Ir2CoY8 in C2/m / r2SCAN / partial DOS of Y 4d states at EF per eV and Y atom: 0.90 / partial DOS of Co 3d states at EF per eV and Co atom: 0.28 / partial DOS of Ir 5d states at EF per eV and Ir atom: 0.17
Ba3TeO4Br2 in Amm2 / r2SCAN+rVV10 / hole effective mass along the b axis: 2.5 m_e / a-axis hole effective mass: 2.7 m_e / effective hole mass along the crystallographic c axis: 8.7 m_e
C16H16N2S2 in P-1 / HSE06 / theoretical Eg^dir: 3.69 eV / theoretical Eg (with SOC): 3.68 eV
Ga2Ru2BaB in P4/mmm / r2SCAN / free-carrier plasma energy without interband screening: 3.71 eV / lowest principal unscreened plasma frequency: 3.64 eV / energy of the lowest plasmon mode: 12.88 eV / solar energy absorption of an opaque layer: 56 % / visible light transmittance of a 10 nm film: 36 % / bandwidth of hyperbolic dispersion: 0.00 eV